Relaxed structures from a DFT study of Zr at the coherent interface of Cu(111) with two sheets of h-BN

They can include metastable forms and reference structures, such as a clean host or a free molecule. Learned potentials proposed many of the starting structures, and made any amorphous part.

A slab (B24Cu84N24Zr), relaxed in r2SCAN+rVV10 with the first 36 atoms held:
133
Lattice="7.5523 4.3603 0 -7.5523 4.3603 0 0 0 31.69" pbc="T T F"
B -1.234 2.165 9.799
B 1.283 2.165 9.799
N -2.493 2.891 9.792
N 0.024 2.891 9.792
N 2.542 2.891 9.792
B -5.011 4.345 9.799
B -2.493 4.345 9.799
B 0.024 4.345 9.799
B 2.542 4.345 9.799
B 5.059 4.345 9.799
N -6.269 5.071 9.792
N -3.752 5.072 9.792
N -1.234 5.072 9.792
N 1.283 5.072 9.792
N 3.801 5.072 9.792
N 6.318 5.072 9.792
B -3.752 6.525 9.799
B -1.234 6.525 9.799
B 1.283 6.525 9.799
B 3.801 6.525 9.799
N -2.493 7.251 9.792
N 0.024 7.252 9.792
N 2.542 7.252 9.792
B 0.024 8.705 9.799
Cu -2.493 2.891 12.914
Cu 0.024 2.891 12.914
Cu 2.542 2.891 12.914
Cu -6.269 5.071 12.914
Cu -3.752 5.072 12.914
Cu -1.234 5.072 12.914
Cu 1.283 5.072 12.914
Cu 3.801 5.072 12.914
Cu 6.318 5.072 12.914
Cu -2.493 7.251 12.914
Cu 0.024 7.252 12.914
Cu 2.542 7.252 12.914
Zr 0.028 1.436 4.59
N -1.23 2.162 6.546
N 1.285 2.162 6.547
B -4.998 2.886 6.519
B -2.498 2.894 6.508
B 0.028 2.922 6.516
B 2.553 2.894 6.509
N -7.525 4.345 6.545
N -4.984 4.33 6.524
N -2.484 4.343 6.508
N 2.539 4.343 6.509
N 5.04 4.33 6.527
N 0.028 4.37 6.523
B -6.238 5.054 6.518
B -3.741 5.064 6.519
B -1.23 5.08 6.519
B 1.285 5.08 6.519
B 3.796 5.064 6.52
B 6.293 5.054 6.525
N -3.752 6.518 6.509
N -1.234 6.529 6.509
N 1.289 6.529 6.508
N 3.807 6.518 6.509
B -2.499 7.246 6.52
B 0.027 7.241 6.508
Cu -1.234 2.165 14.95
Cu 1.283 2.165 14.949
Cu -5.011 4.345 14.949
Cu -2.493 4.345 14.949
Cu 0.024 4.345 14.949
Cu 2.542 4.345 14.949
Cu 5.059 4.345 14.949
Cu -3.752 6.525 14.949
Cu -1.234 6.525 14.949
Cu 1.283 6.525 14.949
Cu 3.801 6.525 14.949
Cu 0.024 8.705 14.949
Cu -2.488 1.441 17
Cu 0.03 1.441 17
Cu -6.264 3.621 17
Cu -3.746 3.621 17
Cu -1.229 3.621 17
Cu 1.289 3.621 17
Cu 3.806 3.621 17
Cu -5.005 5.802 17
Cu -2.488 5.802 17
Cu 0.03 5.802 17
Cu 2.547 5.802 17
Cu -1.229 7.982 17
Cu -1.231 0.714 19.057
Cu -5.007 2.894 19.057
Cu -2.489 2.894 19.057
Cu 0.028 2.894 19.057
Cu 2.546 2.894 19.057
Cu -6.265 5.074 19.057
Cu -3.748 5.074 19.057
Cu -1.23 5.074 19.057
Cu 1.287 5.074 19.057
Cu 3.804 5.074 19.057
Cu -2.489 7.254 19.057
Cu 0.028 7.254 19.057
Cu -3.748 2.167 21.114
Cu -1.23 2.167 21.114
Cu 1.287 2.167 21.114
Cu -7.524 4.347 21.114
Cu -5.006 4.347 21.114
Cu -2.489 4.347 21.114
Cu 0.028 4.347 21.114
Cu 2.546 4.347 21.114
Cu 5.063 4.347 21.114
Cu -3.748 6.528 21.114
Cu -1.23 6.528 21.114
Cu 1.287 6.528 21.114
Cu -2.484 1.444 23.165
Cu 0.034 1.444 23.165
Cu -6.26 3.624 23.166
Cu -3.743 3.624 23.166
Cu -1.225 3.624 23.165
Cu 1.292 3.624 23.166
Cu 3.81 3.624 23.166
Cu -5.001 5.804 23.165
Cu -2.484 5.804 23.166
Cu 0.034 5.804 23.166
Cu 2.551 5.804 23.166
Cu -1.225 7.984 23.165
Cu -1.226 0.717 25.204
Cu -5.002 2.897 25.204
Cu -2.485 2.897 25.204
Cu 0.033 2.897 25.204
Cu 2.55 2.897 25.204
Cu -6.261 5.077 25.204
Cu -3.743 5.077 25.204
Cu -1.226 5.077 25.204
Cu 1.292 5.077 25.204
Cu 3.809 5.077 25.204
Cu -2.485 7.257 25.204
Cu 0.033 7.257 25.204

A slab (B24Cu83N24Zr), relaxed in r2SCAN+rVV10 with the first 36 atoms held:
132
Lattice="7.5523 4.3603 0 -7.5523 4.3603 0 0 0 31.69" pbc="T T F"
B -1.234 2.165 9.799
B 1.283 2.165 9.799
N -2.493 2.891 9.792
N 0.024 2.891 9.792
N 2.542 2.891 9.792
B -5.011 4.345 9.799
B -2.493 4.345 9.799
B 0.024 4.345 9.799
B 2.542 4.345 9.799
B 5.059 4.345 9.799
N -6.269 5.071 9.792
N -3.752 5.072 9.792
N -1.234 5.072 9.792
N 1.283 5.072 9.792
N 3.801 5.072 9.792
N 6.318 5.072 9.792
B -3.752 6.525 9.799
B -1.234 6.525 9.799
B 1.283 6.525 9.799
B 3.801 6.525 9.799
N -2.493 7.251 9.792
N 0.024 7.252 9.792
N 2.542 7.252 9.792
B 0.024 8.705 9.799
Cu -2.493 2.891 12.914
Cu 0.024 2.891 12.914
Cu 2.542 2.891 12.914
Cu -6.269 5.071 12.914
Cu -3.752 5.072 12.914
Cu -1.234 5.072 12.914
Cu 1.283 5.072 12.914
Cu 3.801 5.072 12.914
Cu 6.318 5.072 12.914
Cu -2.493 7.251 12.914
Cu 0.024 7.252 12.914
Cu 2.542 7.252 12.914
Zr -5.012 5.799 4.591
N -3.75 2.171 6.508
N -1.232 2.16 6.509
N 1.283 2.164 6.546
B -2.485 2.888 6.519
B 0.015 2.897 6.509
B 2.541 2.924 6.517
N -5.012 4.347 6.546
N -2.471 4.332 6.524
N 0.029 4.345 6.508
N 5.052 4.345 6.509
N 2.541 4.372 6.524
B -6.298 5.056 6.526
B -3.725 5.057 6.517
B -1.227 5.066 6.519
B 1.284 5.082 6.519
B 3.798 5.082 6.519
B 6.309 5.066 6.52
N -3.754 6.525 6.547
N -1.238 6.521 6.509
N 1.279 6.531 6.509
B 0.014 7.248 6.52
B 2.541 7.243 6.508
B -2.486 7.257 6.51
N 0.001 8.693 6.527
Cu -1.234 2.164 14.949
Cu 1.283 2.164 14.949
Cu -5.011 4.345 14.949
Cu -2.493 4.344 14.948
Cu 0.024 4.345 14.948
Cu 2.541 4.345 14.948
Cu 5.058 4.344 14.948
Cu -3.753 6.524 14.949
Cu -1.235 6.525 14.948
Cu 1.283 6.526 14.948
Cu 3.801 6.525 14.948
Cu 0.024 8.705 14.949
Cu -2.488 1.44 16.998
Cu 0.03 1.44 17.001
Cu -6.265 3.622 17.001
Cu -3.747 3.62 16.999
Cu -1.228 3.621 16.998
Cu 1.288 3.621 16.999
Cu 3.804 3.621 16.998
Cu -5.006 5.801 17.001
Cu -2.489 5.8 16.998
Cu 0.029 5.802 16.998
Cu 2.547 5.803 16.998
Cu -1.23 7.981 16.999
Cu -1.23 0.711 19.057
Cu -5.007 2.895 19.057
Cu -2.487 2.892 19.051
Cu 0.029 2.893 19.057
Cu 2.543 2.892 19.057
Cu -6.267 5.073 19.063
Cu -3.75 5.072 19.057
Cu -1.231 5.074 19.053
Cu 1.286 5.076 19.051
Cu 3.804 5.073 19.053
Cu -2.493 7.252 19.052
Cu 0.026 7.255 19.057
Cu -3.744 2.169 21.107
Cu -1.223 2.163 21.111
Cu 1.287 2.165 21.122
Cu -7.522 4.348 21.123
Cu -5.008 4.348 21.122
Cu -2.487 4.343 21.106
Cu 0.032 4.349 21.107
Cu 5.062 4.343 21.108
Cu 2.543 4.351 21.106
Cu -3.755 6.523 21.112
Cu -1.234 6.529 21.108
Cu 1.287 6.536 21.111
Cu -1.226 3.619 23.149
Cu 3.806 3.619 23.15
Cu -2.49 5.803 23.15
Cu 2.547 5.805 23.149
Cu -2.483 1.443 23.15
Cu 0.052 1.43 23.199
Cu -6.262 3.646 23.199
Cu -3.751 3.627 23.159
Cu 1.291 3.614 23.159
Cu -5.023 5.791 23.198
Cu 0.034 5.805 23.15
Cu -1.22 7.987 23.16
Cu -2.485 2.893 25.193
Cu 0.021 2.913 25.167
Cu 2.555 2.911 25.168
Cu -3.728 5.073 25.168
Cu -1.23 5.075 25.2
Cu 1.289 5.078 25.193
Cu 3.806 5.073 25.2
Cu 6.304 5.073 25.169
Cu 0.019 7.239 25.169
Cu 2.559 7.238 25.167
Cu -2.491 7.253 25.195

A slab (B24Cu84N24Zr, net moment 3.8 μB), relaxed in r2SCAN+rVV10 with the first 36 atoms held:
133
Lattice="7.5523 4.3603 0 -7.5523 4.3603 0 0 0 31.69" pbc="T T F"
B -1.234 2.165 9.799
B 1.283 2.165 9.799
N -2.493 2.891 9.792
N 0.024 2.891 9.792
N 2.542 2.891 9.792
B -5.011 4.345 9.799
B -2.493 4.345 9.799
B 0.024 4.345 9.799
B 2.542 4.345 9.799
B 5.059 4.345 9.799
N -6.269 5.071 9.792
N -3.752 5.072 9.792
N -1.234 5.072 9.792
N 1.283 5.072 9.792
N 3.801 5.072 9.792
N 6.318 5.072 9.792
B -3.752 6.525 9.799
B -1.234 6.525 9.799
B 1.283 6.525 9.799
B 3.801 6.525 9.799
N -2.493 7.251 9.792
N 0.024 7.252 9.792
N 2.542 7.252 9.792
B 0.024 8.705 9.799
Cu -2.493 2.891 12.914
Cu 0.024 2.891 12.914
Cu 2.542 2.891 12.914
Cu -6.269 5.071 12.914
Cu -3.752 5.072 12.914
Cu -1.234 5.072 12.914
Cu 1.283 5.072 12.914
Cu 3.801 5.072 12.914
Cu 6.318 5.072 12.914
Cu -2.493 7.251 12.914
Cu 0.024 7.252 12.914
Cu 2.542 7.252 12.914
Zr 0.023 1.439 4.387
N -1.235 2.165 6.488
N 1.278 2.165 6.488
B -2.506 2.899 6.506
B 0.022 2.919 6.52
B 2.549 2.899 6.506
N -7.531 4.35 6.488
N -4.999 4.339 6.544
N -2.492 4.347 6.515
N 2.536 4.347 6.515
N 5.043 4.339 6.543
N 0.022 4.363 6.543
B -6.25 5.061 6.521
B -3.749 5.071 6.532
B -1.238 5.079 6.532
B 1.281 5.079 6.532
B 3.792 5.071 6.532
B 6.293 5.061 6.521
N -3.756 6.524 6.515
N -1.239 6.53 6.515
N 1.282 6.53 6.515
N 3.8 6.524 6.515
B 0.021 7.242 6.506
B -2.501 7.25 6.532
B 2.544 7.25 6.532
Cu -1.234 2.165 14.951
Cu 1.283 2.165 14.951
Cu -5.01 4.345 14.951
Cu -2.493 4.345 14.95
Cu 0.024 4.345 14.95
Cu 2.542 4.345 14.95
Cu 5.059 4.345 14.951
Cu -3.752 6.525 14.951
Cu -1.234 6.525 14.951
Cu 1.283 6.525 14.95
Cu 3.801 6.525 14.951
Cu 0.024 8.705 14.951
Cu -2.488 1.441 17.002
Cu 0.03 1.441 17.002
Cu -6.264 3.621 17.002
Cu -3.746 3.622 17.001
Cu -1.229 3.622 17.001
Cu 1.289 3.622 17.001
Cu 3.806 3.622 17.001
Cu -5.005 5.802 17.002
Cu -2.488 5.802 17.002
Cu 0.03 5.802 17.001
Cu 2.547 5.802 17.001
Cu -1.229 7.982 17.002
Cu -1.231 0.714 19.058
Cu -5.007 2.894 19.058
Cu -2.489 2.894 19.058
Cu 0.028 2.894 19.058
Cu 2.546 2.894 19.058
Cu -6.265 5.074 19.058
Cu -3.748 5.074 19.058
Cu -1.23 5.074 19.058
Cu 1.287 5.074 19.058
Cu 3.804 5.074 19.058
Cu -2.489 7.254 19.058
Cu 0.028 7.254 19.058
Cu -3.748 2.167 21.116
Cu -1.23 2.167 21.116
Cu 1.287 2.167 21.116
Cu -7.524 4.348 21.116
Cu -5.006 4.348 21.116
Cu -2.489 4.348 21.116
Cu 0.029 4.348 21.116
Cu 2.546 4.348 21.116
Cu 5.063 4.347 21.116
Cu -3.748 6.528 21.116
Cu -1.23 6.528 21.116
Cu 1.287 6.528 21.116
Cu -2.484 1.444 23.167
Cu 0.034 1.444 23.167
Cu -6.26 3.624 23.167
Cu -3.742 3.624 23.167
Cu -1.225 3.624 23.167
Cu 1.292 3.624 23.167
Cu 3.81 3.624 23.167
Cu -5.001 5.804 23.167
Cu -2.484 5.804 23.167
Cu 0.034 5.804 23.167
Cu 2.551 5.804 23.167
Cu -1.225 7.984 23.167
Cu -1.226 0.717 25.206
Cu -5.002 2.897 25.206
Cu -2.485 2.897 25.206
Cu 0.033 2.897 25.206
Cu 2.55 2.897 25.206
Cu -6.261 5.077 25.206
Cu -3.743 5.077 25.206
Cu -1.226 5.077 25.206
Cu 1.292 5.077 25.206
Cu 3.809 5.077 25.206
Cu -2.485 7.257 25.206
Cu 0.033 7.257 25.206
